Calculated properties

Calculations on the Ti-P pair (Ti on Mo's site and P on Mo's site) in Mo (Im-3m) (108-site supercell, 5.22 Å apart, on lattice sites 5.23 Å apart, sharing no host neighbours) with RPBE on rescaled r2SCAN geometries (remark: the same calculation in r2SCAN missed its lab check on indium's pairs in Cu and Ag) yield a binding energy (positive if they attract) of 0.003 eV.
Calculations on the interstitial-interstitial B–H complex in Ru (ruthenium) (P63/mmc) (pair at 4.70 Å in a cell of 96 lattice sites, no bridging host atoms, 6 Ru in the first shell of B, 6 in that of H) with RPBE on rescaled r2SCAN geometries (remark: not checked against measurements) yield a binding energy (positive if they attract) of -0.010 eV.